First-principles data

crystal  space group  functional  bulk modulus [GPa]
CuAg2VS3Se  Cm  r2SCAN  29
Zr2I5Cl  Amm2  rVV10  16